Calculated properties

## cubic Sr<sub>2</sub>Rh(311) slab in Fm-3m, 10.9 Å film
PBEsol results
remark: doubtful: the cells may differ in a second way, such as a distortion that only some of them made, so their differences needn't come from the stated change
density of states within about 0.2 eV of the Fermi level: 0.690 states/eV per atom